First-principles data

Compound & Symmetry & System & Method & Remark & Result \\
\hline
cubic MnCr$_{3}$Pt$_{12}$ & Im-3m, no. 229 & - & PBEsol & - & calculated band gap E$_{g}$ 0.00 eV \\
Fe$_{2}$CoPdNi$_{2}$ & - & (100) slab, thickness ≈ 11 Å, indices referred to the ordered cell, Mn substituted for the outermost Ni & PBEsol & - & density of electronic states g(E) within roughly 0.2 eV on either side of the Fermi level 0.952 states/eV per atom; spin polarization P close to the Fermi level -61.33 %; max. atomic spin moment m$_{s}$ 3.738 μB \\
orthorhombic LiSrBi & Pnma, no. 62 & neutral Bi on the Sr site, simulation box of 24 atoms & optB88-vdW & - & calculated gap between the highest occupied and lowest unoccupied levels 0.000 eV \\
hexagonal TaWCo$_{4}$ (10-10) surface & P6$_{3}$mc, no. 186 & thickness t = 4.0 Å & PBEsol & - & density of electronic states g(E) within roughly 0.2 eV on either side of the Fermi level 1.249 states/eV per atom; spin polarization P close to the Fermi level -7.84 %; max. atomic spin moment m$_{s}$ 0.915 μB \\
monoclinic In$_{2}$Ga$_{3}$P$_{3}$Sb$_{2}$ & Cm, no. 8 & neutral Sb on the Ga site (next to 4 P), supercell size: 30 atoms, reference: pure elements & PBEsol & - & E$_{form}$ 1.48 eV \\
orthorhombic Cd$_{2}$ZnSSe$_{2}$ (110) surface & Cmc2$_{1}$, no. 36 & thickness t = 6.2 Å & HSE06 & - & specific surface energy 0.58 J/m² \\
B11 TiAu & P4/nmm & Al substituting for Ti, 1 in 16 & r2SCAN & - & lattice parameter a 3.320 Å; lattice parameter c 6.093 Å; average distance from the impurity site to the 14 nearest atoms 2.973 Å; relative variation of the volume per atom -0.260 % \\
orthorhombic Sc$_{2}$AsPO$_{8}$ & Amm2, no. 38 & - & r2SCAN & - & calculated density 3.645 g cm⁻³; nearest-neighbor distance averaged over all atoms 1.682 Å; lattice parameter a 6.702 Å; unit cell dimension b 5.430 Å; lattice parameter c 8.107 Å; average distance from P to its 4 nearest neighbors 1.542 Å \\
monoclinic Sr$_{4}$CdInSnSi & Cm, no. 8 & - & PET-OMAD-S (machine-learned potential) & - & enthalpy of formation -0.47 eV/atom \\
orthorhombic Ta$_{2}$NbWS$_{8}$ & Pmm2, no. 25 & Br atom occupying a S lattice site (site 4 of 4), sublattice concentration 1/32 & r²SCAN+D3(BJ)+SOC & - & density of electronic states g(E) within roughly 0.4 eV on either side of the Fermi level 0.451 states/eV per atom \\
hexagonal TiPd$_{2}$In (10-10) surface & P6$_{3}$/mmc, no. 194 & thickness t = 7.6 Å & optPBE-vdW & - & density of electronic states g(E) within roughly 0.2 eV on either side of the Fermi level 0.710 states/eV per atom \\
tetragonal Ti$_{2}$NiAu & P4mm, no. 99 & - & SevenNet-0 (machine-learned potential) & without LO-TO splitting & highest optical phonon frequency at Γ 259 cm⁻¹ \\
ScGaSi2O7 & C2 & - & HSE06 & - & volume 10.9 Å^3/atom \\
FeIn2Se4 & I-42m & Li substituting for Fe, 1 in 5 & PET-OMat-S (machine-learned potential) & - & energy of substitution -1.91 eV \\
trigonal Co$_{2}$AlSi$_{2}$ (10-10) surface & P-3m1, no. 164 & thickness t = 10.1 Å & HSE06 & - & WF 4.61 eV \\
triclinic Zr$_{5}$N$_{2}$ & P-1, no. 2 & neutral interstitial O atom, simulation box of 28 atoms & HSE06 & - & density of electronic states g(E) within roughly 0.4 eV on either side of the Fermi level 0.439 states/eV per atom \\